* FeCoSi (space group P-62m, #189), (10-10) surface plane, 15.2 Å thick film: HISS calculated bandgap energy 0.0 eV
* Sr2SnF8 (space group C2/m, #12), Nb-for-Sn substitution, substitution level 1/4: HSE06 ΔE_sub -2.9 eV
* SrMg2Sn4 (space group P-1, #2), Ga-for-Sn substitution (site 4 of 4), substitution level 1/16: PBEsol ΔE_sub 0.0 eV
* CrIr2Pd (space group R-3m), (11-20) surface, 4.0 Å film: PET-OMat-S (machine-learned potential) γ_surf 2.4 J/m^2
* Rb2K2OBr2 (space group I4/mmm, #139), (100) surface plane, 10.3 Å thick film: HISS ionization energy 3.8 eV
* Ca2Mg3ZnIn (space group P-1): PET-MAD-S 1.6 (machine-learned potential) compression modulus 34 GPa
* Mg4ZrTiO8 (space group P-1, #2): MACE-MPA-0 (machine-learned potential) compression modulus 132 GPa
* aluminum(III) oxide (Al2O3) (space group C2/c, #15), (010) surface plane, 11.5 Å thick film: rigid-ion Morse (force field) γ_surf 2.3 J/m^2; vs experimental value: Al2O3 (phase not stated): mean surface energy = 0.905 J/m² (face)
* BaSn2O3 (space group Pnna), neutral Sn vacancy, 24-atom cell: r²SCAN (remark: doubtful) calculated largest eigenvalue gap in the neighborhood of the Fermi level 0.853 eV
* ZrTi6Sb6 (space group P6/mmm, #191): PBEsol ΔEf -0.6 eV per atom
* Hf3ZrO8 (space group C2/m, #12): DD-r²SCANH calculated largest eigenvalue gap in the neighborhood of the Fermi level 6.393 eV, calculated E_LUMO − E_HOMO 6.393 eV
* Au2Cu2Sn (space group P4/mbm, #127): PBEsol volume 16 A^3/atom
* MgLa12In3 (space group P4/mmm, #123): optB88-vdW (remark: doubtful: it includes the strain energy of another functional's geometry) ΔEf -0.2 eV per atom
* BeCN2 (space group I-4m2, #119), (100) surface plane, 8.9 Å thick film: MGGAC electron affinity χ 1.6 eV
* Y2Au2Bi (space group P4/mbm), (100) surface, 3.9 Å film: MS-PBEl density of states within about 0.2 eV of the Fermi energy 0.528 states/eV per atom
* Pt3Au2 (space group C2/m, #12): r²SCAN density of states within about 0.4 eV of the Fermi energy 0.890 states/eV per atom